First-principles data

crystal & space group & system & functional & smallest-magnitude principal component of the carbon-13 HFC tensor [MHz] & principal ¹³C hyperfine coupling constant of intermediate magnitude [MHz] & largest-magnitude principal value of the ¹³C hyperfine tensor [MHz] & core-polarization contribution to the ¹³C isotropic hyperfine coupling constant [MHz] \\
\hline
4H-carborundum & P6₃mc, #186 & carbon-vacancy pair (C(Si)–v(Si)), 4H polytype, charge -3, spin 1/2, on the hexagonal site of Si and the quasi-cubic site of Si, about Cs symmetry, nucleus: C with 1 C at 1.67 Å and 3 Si at 1.92 to 1.94 Å, 2.6 Å from the atom with the most spin, mean of 2 alike & DFT-HSE06 & 14.2 & 14.3 & 19.7 & -1.18 \\
diamond (carbon) & - & oxygen-vacancy pair (O(C)–v(C)), charge -2, spin 1, about Cs symmetry, nucleus: C with 4 C at 1.54 to 1.55 Å, 2.43 Å from the atom with the most spin, mean of 2 alike & DFT-HSE06 & 13.8 & 13.9 & 19.7 & -1.72 \\